Computed values

- YF3 (111) on top of LiC (101): r2SCAN+rVV10 work of separation 0.892 J/m², shortest distance across 1.81 Å, interface dipole 0.512 eV